Simulation summary

amorphous InGaZnO_x (In/Ga/Zn molar ratio 1/3/6), O atom (bonded to 1 Ga and 3 Zn; 2.98 Å from the defect) at an O vacancy (charge 0; the missing O was bonded to 4 Zn; nearest metals Zn at 1.6 Å, Zn at 1.7 Å, Zn at 1.8 Å, Zn at 1.9 Å and Zn at 2.7 Å) by HSE06 on r2SCAN geometries (remark: such values missed their lab check; a learned potential made the glass) -> nuclear quadrupole coupling constant C_Q of ¹⁷O 2.93 MHz
t-Hf0.5Zr0.5O2 (101) slab in vacuum (P42/nmc, 5 cation layers), indexed on a 3.6 × 3.6 × 5.2 Å cell, Hf and Zr in alternate planes, with 4 H2O taken up on each face per 45 Å² cell by PBEsol on r2SCAN+rVV10 geometries (remark: not checked against measurements; it may have no barrier to the lower form; only metastable) -> total energy referenced to the bulk monoclinic (P21/c) crystal and isolated H2O molecules at T = 0 K 10.9 meV per cation